| formula | symmetry | case | functional | remark | result |
|---|---|---|---|---|---|
| HfO2 | Pca21 | complex of Si replacing Hf and Si replacing Hf, charge -2, C1 symmetry | PBEsol at r2SCAN's lattice | - | mean distance from Si to 3 O neighbours (for the defect's Si with the shorter distance to its nearest O) 1.673 Å; mean distance from Si to 3 O neighbours (for the defect's Si with the longer distance to its nearest O) 1.672 Å |
| θ-Al2O3 | C2/m | complex of Si replacing Al and an O-site vacancy, charge +1, at a 3-fold site of O, C1 symmetry | DFT-r2SCAN | - | mean distance from Si to 3 O neighbours (for the defect's Si) 1.702 Å; net spin moment 0 μB |
| B4 ZnO | - | complex of N replacing O and Si replacing Zn, charge +1, Cs symmetry | DFT-r2SCAN | - | mean distance from Si to 3 O neighbours (for the defect's Si) 1.689 Å; bond length N-Si (at the defect) 1.690 Å; net spin moment 0 μB |
| zircon-type HfSiO4 | - | complex of La replacing Hf and a Si-on-Hf antisite, charge -2, C1 symmetry | RPBE at r2SCAN's lattice | - | mean distance from Si to 3 O neighbours (for the defect's Si) 1.767 Å |
| hexagonal GeO2 | - | complex of Si replacing Ge and Y replacing Ge, charge -1, C1 symmetry | HSE06 at r2SCAN's lattice | the structure may be metastable in r2SCAN | mean distance from Si to 3 O neighbours (for the defect's Si) 1.618 Å |